Simulation summary

| crystal | theory | isotropic shear modulus μ (Hill approximation) [GPa] | E_VRH [GPa] | second-order elastic constant C11 [GPa] | second-order elastic constant C12 [GPa] | second-order elastic constant C44 [GPa] |
|---|---|---|---|---|---|---|
| B1 yttrium(III) nitride | GGA-PBE | 119.7 | 286.8 | 311.0 | 82.16 | 123.3 |